Compound & Symmetry & Method & Result \\
\hline
ordered Ba$_{0.5}$Sr$_{0.5}$Si$_2$ & F-43m & DFT-PBEsol & softest optical mode frequency at q = 0 (negative if unstable) 104.3 1/cm \\
BiCdS$_2$I & C2/m & PET-OMat-S (machine-learned potential) & softest optical mode frequency at q = 0 (negative if unstable) 19.46 1/cm \\
MgCr2SnO6 & R3 & MACE-MPA-0 (machine-learned potential) & softest optical mode frequency at q = 0 (negative if unstable) 186.5 1/cm \\
Sn$_2$CaO$_5$ & C2/c & r²SCAN+D3(BJ)-ATM & softest optical mode frequency at q = 0 (negative if unstable) -75.10 1/cm; average electronic part of the relative permittivity 3.742; n$_{avg}$ (long-wavelength limit, mean over directions) 1.934 \\